Calculated properties

According to optB88-vdW//r²SCAN+rVV10, the reaction O-H* + Ru(tmm)(CO)3 → O-Ru(CO)3(tmm·H)* (Ru(tmm)(CO)3 = tricarbonyl(trimethylenemethane)ruthenium) at a full inhibitor layer of methanesulfonic acid (bound by MeSO3H + OH* → CH3SO3* + H2O; 3.4 per nm²), less one molecule per cell, on a-SiO2 (4.1 OH/nm²) (1.45 nm² cell) (remark: not checked against measurements; from a constrained structure, not a true saddle; one patch of a glass that a learned potential made; the slab has a lower form) has a transition-state energy (relative to the separated reactants) of 0.36 eV, an activation barrier (from the adsorbed state) of 1.42 eV and a shift of the transition-state energy by the inhibitor (inhibited less uninhibited surface, each at its best site) of 0.46 eV.